{"compound": "gaseous Re(OH)3", "system": "name: trihydroxorhenium", "method": "binary-encounter-Bethe (BEB) theory on G0W0 levels//ωB97X-D3(BJ)", "remark": "not checked against measurements", "total electron-impact ionization cross section at 8 eV [Å²]": 0.100, "total electron-impact ionization cross section at 10 eV [Å²]": 0.744, "total electron-impact ionization cross section at 12 eV [Å²]": 1.43, "total electron-impact ionization cross section at 15 eV [Å²]": 2.79, "total electron-impact ionization cross section at 20 eV [Å²]": 5.28, "total electron-impact ionization cross section at 30 eV [Å²]": 8.73}
{"compound": "gaseous CoCp(chd)", "system": "name: (1,3-cyclohexadiene)(cyclopentadienyl)cobalt", "method": "binary-encounter-Bethe (BEB) theory on Hartree-Fock orbitals with an ωB97M-V threshold", "remark": "not checked against measurements; its ionization threshold is unsure", "total electron-impact ionization cross section at 8 eV [Å²]": 0.154, "total electron-impact ionization cross section at 10 eV [Å²]": 0.890, "total electron-impact ionization cross section at 12 eV [Å²]": 2.10, "total electron-impact ionization cross section at 15 eV [Å²]": 4.43, "total electron-impact ionization cross section at 20 eV [Å²]": 9.49, "total electron-impact ionization cross section at 30 eV [Å²]": 17.5}
{"compound": "gaseous InMe2(NEtMe)", "system": "name: (ethylmethylamido)dimethylindium", "method": "binary-encounter-Bethe (BEB) theory on G0W0 levels//ωB97X-D3(BJ)", "remark": "not checked against measurements", "total electron-impact ionization cross section at 8 eV [Å²]": 0.0588, "total electron-impact ionization cross section at 10 eV [Å²]": 0.555, "total electron-impact ionization cross section at 12 eV [Å²]": 1.47, "total electron-impact ionization cross section at 15 eV [Å²]": 3.81, "total electron-impact ionization cross section at 20 eV [Å²]": 8.93, "total electron-impact ionization cross section at 30 eV [Å²]": 16.2}
{"compound": "gaseous IrCp(cod)", "system": "name: (1,5-cyclooctadiene)(cyclopentadienyl)iridium", "method": "binary-encounter-Bethe (BEB) theory on G0W0 levels//ωB97X-D3(BJ)", "remark": "not checked against measurements", "total electron-impact ionization cross section at 8 eV [Å²]": 0.280, "total electron-impact ionization cross section at 10 eV [Å²]": 1.94, "total electron-impact ionization cross section at 12 eV [Å²]": 4.56, "total electron-impact ionization cross section at 15 eV [Å²]": 9.79, "total electron-impact ionization cross section at 20 eV [Å²]": 19.1, "total electron-impact ionization cross section at 30 eV [Å²]": 32.0}
{"compound": "gaseous Hf(NMe2)3(OAc)", "system": "name: (acetato)tris(dimethylamido)hafnium", "method": "binary-encounter-Bethe (BEB) theory on Hartree-Fock orbitals with an ωB97M-V threshold", "remark": "not checked against measurements", "total electron-impact ionization cross section at 8 eV [Å²]": 0.0789, "total electron-impact ionization cross section at 10 eV [Å²]": 0.727, "total electron-impact ionization cross section at 12 eV [Å²]": 1.70, "total electron-impact ionization cross section at 15 eV [Å²]": 4.17, "total electron-impact ionization cross section at 20 eV [Å²]": 10.9, "total electron-impact ionization cross section at 30 eV [Å²]": 21.6}
{"compound": "gaseous TaCl3", "system": "name: tantalum trichloride", "method": "binary-encounter-Bethe (BEB) theory on G0W0 levels//ωB97X-D3(BJ)", "remark": "not checked against measurements; a ground state's spin is unsure; spin-contaminated", "total electron-impact ionization cross section at 8 eV [Å²]": 0.115, "total electron-impact ionization cross section at 10 eV [Å²]": 0.645, "total electron-impact ionization cross section at 12 eV [Å²]": 1.11, "total electron-impact ionization cross section at 15 eV [Å²]": 2.95, "total electron-impact ionization cross section at 20 eV [Å²]": 6.77, "total electron-impact ionization cross section at 30 eV [Å²]": 11.4}
{"compound": "gaseous PH(NEt2)2", "system": "name: bis(diethylamino)phosphine", "method": "binary-encounter-Bethe (BEB) theory on Hartree-Fock orbitals with an ωB97M-V threshold", "remark": "not checked against measurements", "total electron-impact ionization cross section at 8 eV [Å²]": 0.0308, "total electron-impact ionization cross section at 10 eV [Å²]": 0.588, "total electron-impact ionization cross section at 12 eV [Å²]": 1.50, "total electron-impact ionization cross section at 15 eV [Å²]": 3.67, "total electron-impact ionization cross section at 20 eV [Å²]": 9.79, "total electron-impact ionization cross section at 30 eV [Å²]": 19.3}
{"compound": "gaseous Ru(CO)2", "system": "name: dicarbonylruthenium", "method": "binary-encounter-Bethe (BEB) theory on G0W0 levels//ωB97X-D3(BJ)", "remark": "not checked against measurements", "total electron-impact ionization cross section at 8 eV [Å²]": 0.142, "total electron-impact ionization cross section at 10 eV [Å²]": 0.879, "total electron-impact ionization cross section at 12 eV [Å²]": 1.89, "total electron-impact ionization cross section at 15 eV [Å²]": 3.20, "total electron-impact ionization cross section at 20 eV [Å²]": 5.85, "total electron-impact ionization cross section at 30 eV [Å²]": 9.55}
{"compound": "gaseous Ta(NEtMe)", "system": "name: (ethylmethylamido)tantalum", "method": "binary-encounter-Bethe (BEB) theory on G0W0 levels//ωB97X-D3(BJ)", "remark": "not checked against measurements", "total electron-impact ionization cross section at 8 eV [Å²]": 1.15, "total electron-impact ionization cross section at 10 eV [Å²]": 2.86, "total electron-impact ionization cross section at 12 eV [Å²]": 4.44, "total electron-impact ionization cross section at 15 eV [Å²]": 6.80, "total electron-impact ionization cross section at 20 eV [Å²]": 10.8, "total electron-impact ionization cross section at 30 eV [Å²]": 15.7}